{"compound": "Pt1 Sr2 Zn1", "space_group": "Amm2, No. 38", "method": "PET-OMAD-S (machine-learned potential)", "volume [Å³/atom]": 27.4}